Simulation summary

crystal & symmetry & case & method & remark & result \\
\hline
TiNbMo5 & Fmm2 & - & HSE & - & DOS within ~0.4 eV of EF 0.631 states/eV per atom \\
tetragonal Ga2AuRh2MnTi2 & P-4m2 & - & AM05 & - & DOS within ~0.4 eV of EF 0.500 states/eV per atom \\
tetragonal HfCo2Si2 & I4/mmm & strontium at the hafnium position, substitution level 1/5 & HSE & - & DOS within ~0.4 eV of EF 0.272 states/eV per atom \\
monoclinic SnFeAg2Se2S2 & Pc & - & GGA-PBEsol & not the ground state & DOS within ~0.4 eV of EF 0.376 states/eV per atom; spin polarisation near the Fermi level -64.49 %; max. atomic spin moment ms 3.120 μB; mixing energy relative to Ag2FeSnSe4 and Ag2FeSnS4 in the Pmn21 structure 0.707 meV/atom \\
tetragonal Pb8AuAg3Ca4 & I-42m & - & HSE & - & DOS within ~0.4 eV of EF 0.394 states/eV per atom \\
orthorhombic Hf4BN2 & Cmcm & phosphorus at the nitrogen position, substitution level 1/12 & r²SCAN & - & DOS within ~0.4 eV of EF 0.347 states/eV per atom \\
tetragonal ZnNi6Ta & P4/mmm & - & WC & - & DOS within ~0.4 eV of EF 0.839 states/eV per atom \\
tetragonal Al2NiIr2MnZr2 & P-4m2 & tantalum at the zirconium position, substitution level 1/8 & GGA-PBEsol & - & DOS within ~0.4 eV of EF 0.528 states/eV per atom \\
orthorhombic Mo5Ta7 & Cmmm & scandium at the tantalum position (next to 8 Ta), substitution level 1/14 & r²SCAN & - & DOS within ~0.4 eV of EF 0.827 states/eV per atom \\
orthorhombic Sn2Cu3Ni3 & Pmmm & - & r²SCAN & - & DOS within ~0.4 eV of EF 0.490 states/eV per atom \\
tetragonal Sn4Au3Sr2Ge & P-4m2 & neutral gold self-interstitial, simulation box of 30 atoms & GGA-PBEsol & - & DOS within ~0.4 eV of EF 0.340 states/eV per atom \\
tetragonal ZrCo2Si2 & I4/mmm & zinc at the zirconium position, substitution level 1/5 & GGA-PBEsol & - & DOS within ~0.4 eV of EF 0.540 states/eV per atom \\
TiNbMo6 & Amm2 & neutral Ti-on-Nb antisite, 32-atom cell & OFR2 & - & DOS within ~0.4 eV of EF 0.700 states/eV per atom \\
rhombohedral PtMg2Sr & R3m & indium at the magnesium position (site 2 of 2), x_In = 12.5% & r2SCAN+SOC & - & DOS within ~0.4 eV of EF 0.509 states/eV per atom \\
orthorhombic Ni5Pd2Fe & Pbam & neutral iron vacancy, simulation box of 32 atoms & HISS & doubtful: the cells may be in different spin or electronic states, so their differences needn't come from the stated change & DOS within ~0.4 eV of EF 0.224 states/eV per atom; spin polarisation near the Fermi level -20.34 %; net spin magnetic moment per cell 31.16 μB \\
ZrNi2Si2 & I4/mmm & Mo substituting for Zr, 1 in 5 & r2SCAN+rVV10 & - & DOS within ~0.4 eV of EF 0.554 states/eV per atom \\